| Formula | Symmetry | Method | Remark | Highest-frequency Γ mode without LO–TO splitting [cm^-1] |
|---|---|---|---|---|
| TaVSi | No. 189 | PET-OMat-S (machine-learned potential) | without LO-TO splitting | 470 |